Q: What does hybrid DFT (HSE06) give for interstitial F next to interstitial H in alpha-quartz SiO2 [P3221] (charge -1, spin 1/2, about C1 symmetry, nucleus: O with 2 Si at 1.61 Å, 2.31 Å from the atom with the most spin) (remark: this charge is never the stable one)?
A: The isotropic ¹⁷O hyperfine coupling a is -29.8 MHz, the axial ¹⁷O hyperfine coupling b (A∥ = a + 2b) is -4.49 MHz, the quadrupole coupling eQVzz/h of ¹⁷O is -5.54 MHz, the field-gradient asymmetry η is 0.15, the net spin on the atom (in its Voronoi cell) is 0.026 electrons and the net s spin on the atom (in its PAW sphere) is 0.003 electrons.

Task: estimate the ωB97M-V//r²SCAN+rVV10 result for the reaction Zn* + 2 F* + Zn(C2H5)2(g) → Zn vacancy + 2 ZnF(C2H5)(g) at a top Zn atom (originally bonded to 5 F) on ZnF2 (110) surface (1.65 nm² slab cell) (remark: r2SCAN+rVV10 missed its lab check on which materials etch).
Answer: overall reaction energy per atom removed 3.29 eV